DFT results

ωB97X-D3(BJ) gives the product complex of the gas-phase abstraction Ru(MeCp)2 + O → Ru(cyclo[C(CH2)CHCHCHCH])(MeCp) + OH (spin triplet) an entropy with respect to the infinitely separated reactants (298 K, 1 bar) of -96.0 J/(mol K), a r(Ru–O) for the extra bond linking the two reactants of 1.92 Å, a Mayer bond order (MBO) of the additional Ru–O bond linking the reactants of 0.92, a net charge of the first reactant fragment from Hirshfeld population analysis of 0.41 e and a net spin population on the first reactant fragment of 1.81.
ωB97X-D3(BJ) (ωB97X-V for some structures) gives the reactant complex of the gas-phase oxidative addition MoCp(CO)(NO) + HBr → MoHCpBr(CO)(NO) (singlet state) an entropy with respect to the infinitely separated reactants (298 K, 1 bar) of -138.7 J/(mol K).
ωB97X-D3(BJ) gives an intermediate of the gas-phase ligand exchange TiHCpCl2 + BH3 → TiH2CpCl + BH2Cl (singlet, with both the old and the new bonds) an entropy with respect to the infinitely separated reactants (298 K, 1 bar) of -160.2 J/(mol K), a r(Ti–B) for the extra bond linking the two reactants of 2.24 Å, a Mayer bond order (MBO) of the additional Ti–B bond linking the reactants of 0.41, a r(Ti–H) for the extra bond linking the two reactants of 2.05 Å, a Mayer bond order (MBO) of the additional Ti–H bond linking the reactants of 0.21 and a net charge of the first reactant fragment from Hirshfeld population analysis of 0.13 e.
ωB97X-D3(BJ) predicts that the exit-channel complex of the gas-phase Ga(C2H5)3 + NH2 → Ga(CH3CH)(C2H5)2 + NH3 abstraction (multiplicity: doublet) has an entropy with respect to the infinitely separated reactants (298 K, 1 bar) of -115.6 J/(mol K), a r(Ga–N) for the extra bond linking the two reactants of 2.20 Å, a Mayer bond order (MBO) of the additional Ga–N bond linking the reactants of 0.36, a net charge of the first reactant fragment from Hirshfeld population analysis of -0.11 e and a net spin population on the first reactant fragment of 0.98.
ωB97X-D3(BJ) gives the exit-channel complex of the protolysis HfH2F2(g) + H2(g) → HfH3F(g) + HF(g) (singlet state) an entropy with respect to the infinitely separated reactants (298 K, 1 bar) of -92.4 J/(mol K) and a net charge of the first reactant fragment from Hirshfeld population analysis of -0.05 e.
ωB97X-D3(BJ) predicts that the reactant complex of the gas-phase ligand exchange Cu(iPr-amd) + SiH(CH3)3 → CuH + Si(CH3)3(N(C(CH3)(NCH(CH3)2))(CH(CH3)2)) (singlet; iPr-amd: N,N'-diisopropylacetamidinate) has an entropy with respect to the infinitely separated reactants (298 K, 1 bar) of -163.5 J/(mol K), a r(Cu–Si) for the extra bond linking the two reactants of 2.42 Å, a Mayer bond order (MBO) of the additional Cu–Si bond linking the reactants of 0.49 and a net charge of the first reactant fragment from Hirshfeld population analysis of -0.02 e.
ωB97X-D3(BJ) gives the reactant complex of the gas-phase ligand exchange Hf(C2H5)Cl3 + Zn(C2H5)2 → Hf(C2H5)2Cl2 + Zn(C2H5)Cl (singlet) an entropy with respect to the infinitely separated reactants (298 K, 1 bar) of -197.0 J/(mol K), a r(Cl–Zn) for the extra bond linking the two reactants of 2.85 Å, a Mayer bond order (MBO) of the additional Cl–Zn bond linking the reactants of 0.13 and a net charge of the first reactant fragment from Hirshfeld population analysis of -0.11 e.
ωB97X-D3(BJ) gives the product-side complex on the gas-phase ligand-exchange pathway from In(CH3)2F + Al(CH3)3 to In(CH3)3 + Al(CH3)2F (singlet state) an entropy with respect to the infinitely separated reactants (298 K, 1 bar) of -181.4 J/(mol K) and a net charge of the first reactant fragment from Hirshfeld population analysis of 0.06 e.
ωB97X-D3(BJ) predicts that the pre-reactive complex in the gas-phase reaction of ZrCl4 with (CH3)3CNH2 forming Zr((CH3)3CNH)Cl3 and HCl (singlet state) has an entropy with respect to the infinitely separated reactants (298 K, 1 bar) of -161.4 J/(mol K) and a net charge of the first reactant fragment from Hirshfeld population analysis of -0.23 e.
ωB97X-D3(BJ) gives the product-side complex on the gas-phase ligand-exchange pathway from In(CH3)F2 + Al(CH3)3 to In(CH3)2F + Al(CH3)2F (singlet state) an entropy with respect to the infinitely separated reactants (298 K, 1 bar) of -178.4 J/(mol K), a r(F–Al) for the extra bond linking the two reactants of 1.80 Å, a Mayer bond order (MBO) of the additional F–Al bond linking the reactants of 0.66 and a net charge of the first reactant fragment from Hirshfeld population analysis of 0.05 e.
ωB97X-D3(BJ) gives the reactant complex of the gas-phase protolysis TaI5 + PH3 → Ta(PH2)I4 + HI (singlet) an entropy with respect to the infinitely separated reactants (298 K, 1 bar) of -152.9 J/(mol K) and a net charge of the first reactant fragment from Hirshfeld population analysis of -0.20 e.
ωB97X-D3(BJ) predicts that an intermediate of the gas-phase ligand exchange WH3F3 + BH3 → WH4F2 + BH2F (singlet, with both the old and the new bonds) has an entropy with respect to the infinitely separated reactants (298 K, 1 bar) of -158.5 J/(mol K), a r(W–B) for the extra bond linking the two reactants of 2.58 Å, a Mayer bond order (MBO) of the additional W–B bond linking the reactants of 0.19 and a net charge of the first reactant fragment from Hirshfeld population analysis of 0.15 e.
ωB97X-D3(BJ) predicts that the reactant complex of the gas-phase abstraction Al(CH3CH(CH3)O)(CH3)2 + H → Al(CH3CH(CH3)O)(CH2)(CH3) + H2 (multiplicity: doublet) has an entropy with respect to the infinitely separated reactants (298 K, 1 bar) of -94.2 J/(mol K), a r(Al–H) for the extra bond linking the two reactants of 1.60 Å, a Mayer bond order (MBO) of the additional Al–H bond linking the reactants of 0.95, a net charge of the first reactant fragment from Hirshfeld population analysis of 0.18 e and a net spin population on the first reactant fragment of 0.97.
ωB97X-D3(BJ) predicts that the product complex of the gas-phase abstraction Co(acac)2 + OH → Co(CH3C(O)CHC(CH2)O)(acac) + H2O (quintet; acac: acetylacetonate) has an entropy with respect to the infinitely separated reactants (298 K, 1 bar) of -121.8 J/(mol K), a r(Co–O) for the extra bond linking the two reactants of 2.44 Å, a Mayer bond order (MBO) of the additional Co–O bond linking the reactants of 0.20, a net charge of the first reactant fragment from Hirshfeld population analysis of 0.10 e and a net spin population on the first reactant fragment of 3.98.
ωB97X-D3(BJ) gives the exit-channel complex of the protolysis RuH(O)F3(g) + H2(g) → RuH2(O)F2(g) + HF(g) (singlet state) (remark: a species has a lower, rearranged form) an entropy with respect to the infinitely separated reactants (298 K, 1 bar) of -86.4 J/(mol K).
ωB97X-D3(BJ) gives the exit-channel complex of the protolysis HfCl3F(g) + HCl(g) → HfCl4(g) + HF(g) (singlet state) an entropy with respect to the infinitely separated reactants (298 K, 1 bar) of -125.8 J/(mol K) and a net charge of the first reactant fragment from Hirshfeld population analysis of -0.03 e.
ωB97X-D3(BJ) predicts that the reactant complex of the gas-phase ligand exchange Ru(C2H5)Cp(CO)2 + Al(CH3)3 → Ru(C2H5)(CH3)(CO)2 + Al(CH3)2Cp (singlet) has an entropy with respect to the infinitely separated reactants (298 K, 1 bar) of -193.0 J/(mol K) and a net charge of the first reactant fragment from Hirshfeld population analysis of 0.30 e.
ωB97X-D3(BJ) predicts that the reactant complex of the gas-phase ligand exchange Co(tmeda)Cl2 + SiH2Cl2 → CoH(tmeda)Cl + SiHCl3 (quartet; tmeda: tetramethylethylenediamine) has an entropy with respect to the infinitely separated reactants (298 K, 1 bar) of -162.3 J/(mol K), a net charge of the first reactant fragment from Hirshfeld population analysis of 0.04 e and a net spin population on the first reactant fragment of 2.99.
ωB97X-D3(BJ) predicts that the product complex of the gas-phase protolysis Hf(N(CH3)2)3Cp + HCOOH → Hf(N(CH3)2)3(HCOO) + CpH (singlet state) has an entropy with respect to the infinitely separated reactants (298 K, 1 bar) of -156.6 J/(mol K) and a net charge of the first reactant fragment from Hirshfeld population analysis of 0.19 e.
ωB97X-D3(BJ) gives the initial complex formed between Mo(CH3O)2Cl3 and CH3OH in the gas phase before protolytic cleavage to Mo(CH3O)3Cl2 and HCl (multiplicity: doublet) an entropy with respect to the infinitely separated reactants (298 K, 1 bar) of -173.5 J/(mol K), a net charge of the first reactant fragment from Hirshfeld population analysis of -0.19 e and a net spin population on the first reactant fragment of 0.98.